DFT results

- orthorhombic Br1 N1 O2 Rb2 (Amm2): derived from HSE06+D3, and from the study of self-trapping (r2SCAN, with the carrier's self-interaction removed), with any spin-orbit correction calculated Eg (incl. any SOC shift) − STH level depth 1.32 eV
- cubic Ir2 Th1 (Fd-3m), compare: mixture: RPBE electronic band gap from the Hammer–Hansen–Nørskov (RPBE) functional 0.00 eV; vs experimental value: band gap 0 eV (a metal, no gap)
- NiAl2O4 (Imma), (103) surface: r²SCAN E_surf 1.95 J m-2
- orthorhombic indium(III) arsenate (Pbcn): r²SCAN density ρ 6.37 g cm⁻³, ΔE vs. competing phases -85 meV/atom, cohesive energy Ec 4.37 eV/atom